Simulation summary

Formula  Space group  Functional  Result
tetragonal DyPt2Si2  I4/mmm  DFT-r2SCAN  heat of formation -1.10 eV/atom
B(C(C(F)(F)F)C(F)(F)F)(N(C)CC(F)(F)F)2, 450 °C  -  B3LYP-D3(BJ) saddle energies with OrbMol vibrations in transition-state theory and a hole-coating simulation  log₁₀ of the saturation dose for coating the hole, in Pa·s 8.07; log₁₀ of the slower surface's fractional coverage θ_slow -2.51
orthorhombic RbBaNbS4  Pnma  DFT-r2SCAN  volume per atom 30.0 Å3/atom
KNbB2O6  Cc  DFT-r2SCAN  E_ST (electron) 0.60 eV; electron polaron level below the CBM 1.71 eV; depth of the self-trapped electron level on Nb 1.71 eV